Calculations on oxygen vacancy (V_O) close to the interface between amorphous La2O3 and amorphous HfO2 (3.2 Å deep in the a-HfO2 layer measured from interface 2, bonded to 3 Hf) with HSE06 (remark: one site in one model; the glass itself may hold the carrier; this method missed its lab check; includes rebonding) yield a vertical defect level above the valence band edge of amorphous La2O3, charge state 0 to -1 of 4.86 eV, a Franck-Condon shift in the final state of the 0 → -1 charge transition of 0.82 eV, a vertical defect level above the valence band edge of amorphous La2O3, charge state -1 to 0 of 3.25 eV, a Franck-Condon shift in the final state of the -1 → 0 charge transition of 0.79 eV and a mass-weighted structural difference between the equilibrium geometries in charge states 0 and -1 of 11.9 amu^½ Å.
With HSE06, we obtain for extra H atom at an interstitial site near the amorphous La2O3/amorphous SiO2 interface (z = 4.0 Å into a-La2O3 (z = 0 at interface 1), nearest bonded atoms 1 O at q = +2 and 2 La at q = -1) (remark: one site in one model; a metastable level; the H stays a proton, with its electrons on the stack's own atoms; a charge may be bound only by the small cell; its depth differs with its charge; this method missed its lab check; includes rebonding) a vertical defect level above the valence band edge of amorphous La2O3, charge state -1 to 0 of -0.05 eV, a Franck-Condon shift in the final state of the -1 → 0 charge transition of 2.39 eV and a mass-weighted structural difference between the equilibrium geometries in charge states 0 and -1 of 7.9 amu^½ Å.